First-principles data

- TiTaN2 (I41/amd), Zn_Ta, an ordered alloy: PBEsol on r2SCAN geometries (remark: not checked against measurements) defect formation energy of dissolved Zn, chemical potentials fixed by bulk Zn and bulk Ta 2.50 eV
- zircon-type ZrSiO4, F_O–Y_Zr pair, charge +1, spin 1/2, about C1 symmetry, nucleus: Zr with 8 O at 2.07 to 2.31 Å, 2.2 Å from the atom with the most spin: DD-PBE0 on HSE06 geometries quadrupole interaction constant eQV_zz/h for zirconium-91 -16.8 MHz, site spin magnetisation (Voronoi-cell integration) -0.014 electrons
- alpha-quartz GeO2 (P3121), Al on Ge's site next to F on O's site, charge -1, spin 1/2, about C1 symmetry, nucleus: O with 1 Ge at 1.71 Å and 1 Al at 1.74 Å, 3.23 Å from the atom with the most spin: HSE06 (remark: this charge is never the stable one) ¹⁷O A-tensor eigenvalue of smallest magnitude -22.4 MHz, intermediate-magnitude principal value of the ¹⁷O hyperfine tensor -22.5 MHz, ¹⁷O principal hyperfine coupling constant (largest in magnitude) -25.7 MHz, core-polarisation term of the isotropic ¹⁷O HFCC 0.24 MHz
- bond-breaking step CH3CH(CH3)OH* → CH3CH(CH3)O* + H* on iodine-precovered molybdenum (110), 5.3 I nm⁻², 1.12 nm² cell: harmonic transition-state theory on optB88-vdW//rev-vdW-DF2 (remark: the same calculation in rev-vdW-DF2 missed its lab check on clean surfaces' barriers; may be too fast, as any rise to the separated fragments isn't counted) decadic logarithm of the forward rate coefficient in s⁻¹ at 200 °C 8.7, decadic logarithm of the forward rate coefficient in s⁻¹ at 300 °C 9.4, decadic logarithm of the forward rate coefficient in s⁻¹ at 400 °C 9.9
- wurtzite AlN (P63mc), interstitial Al, net spin 0 μB at charge +3 and 1 μB at charge +2, in a metastable form at charge +2: r²SCAN (remark: one charge is never the lowest (negative U); one vibration describes it poorly; such barriers missed their lab check, and real ones can be far lower) classical barrier to hole trapping by the defect in charge state +2, from configuration-coordinate curves 1.11 eV
- amorphous In-Ga-Zn oxide (In:Ga:Zn = 1:4:1), O atom (bonded to 1 In and 2 Ga; 3.60 Å from the defect) at interstitial H (charge +1; as a hydroxyl; nearest metals Zn at 2.4 Å, Ga at 2.6 Å, In at 2.7 Å, Ga at 2.9 Å and Ga at 3.3 Å): LAK on r2SCAN geometries (remark: such values missed their lab check; a learned potential made the glass) ¹⁷O NMR quadrupolar coupling parameter C_Q 5.68 MHz
- cubic Y2O3 (Ia-3), interstitial Mn: r²SCAN nearest-neighbor Mn-O distance (charge state +4) 1.94 Å, nearest-neighbor Mn-O distance (charge state +3) 1.94 Å, nearest-neighbor Mn-O distance (charge state +2) 1.94 Å, nearest-neighbor Mn-O distance (charge state +1) 1.90 Å, nearest-neighbor Mn-O distance (charge state 0) 1.84 Å, nearest-neighbor Mn-O distance (charge state -1) 1.83 Å
- rhenium (P63/mmc), free-standing (10-10) slab, 1.91 nm thick,, 16 atomic layers, both faces Re-terminated and cut 0.80 Å above the next layer: r²SCAN relaxed interlayer distance between layers 1 and 2 from the top 0.667 Å, relaxed interlayer distance between layers 2 and 3 from the top 1.590 Å, relaxed interlayer distance between layers 3 and 4 from the top 0.783 Å
- bare Ge(100), with buckled dimers (p(2×2)), C atom (in C9H17N2Zr; bonded to H, 2 C and Zr; one of 5 alike) of the adsorbed product of the step ZrCp(NMe2)3 → Zr(C5H5)(NMe2)2* + NMe2*, coverage 0.78 per nm²: r2SCAN+rVV10 (remark: the product may have lower forms) interatomic distance between bonded C and H atoms 1.08 Å, shortest C–C bond length 1.41 Å, longest C–C bond length 1.42 Å, interatomic distance between bonded C and Zr atoms 2.53 Å, Δz above the uppermost heavy atom of the adsorbate-free surface 2.6 Å
- In-Zn-O in the amorphous phase (In:Zn at. ratio 1:5), O atom (neighbours Zn at 1.91 Å (which has 3 O), Zn at 1.93 Å (4 O), Zn at 2.02 Å (4 O), Zn at 2.03 Å (4 O)), defect-free, quenched sample 4, 1 eV broadening, energy scale calibrated to ZnO's measured peak: r2SCAN with half a core hole (remark: such values missed their lab check; a learned potential made the glass) O K-edge XANES onset energy at σ = 0.25 Mb 531.77 eV, centroid energy of the O K-edge absorption spectrum between 528 and 548 eV 539.02 eV, O K-edge XAS peak position (1st of 2 peaks) 534.6 eV, O K-edge absorption peak energy (2nd of 2 peaks) 538.3 eV
- atomic I adsorbed on Si-terminated tetragonal MoSi2(112) precovered with 1.8 C6H6 per nm², 1.65 nm² cell: RPBE//rev-vdW-DF2 (remark: the same calculation in rev-vdW-DF2 missed its lab check on clean surfaces; an adsorbed state may be short-lived; the clean surface's cell may differ in width) weakening of adsorption relative to the clean surface (positive if weaker) 0.23 eV
- interstitial H near the interface of GeO2 on Ge(001), 0.1 Å into the Ge from interface 2, bonded to 1 O at charge +1, bonded to 1 O at charge -1: HISS (remark: one site in one model; the H stays a proton, with its electrons on the stack's own atoms; the same calculation in HSE06 missed its lab check) effective correlation energy U_eff at charge state 0 -0.71 eV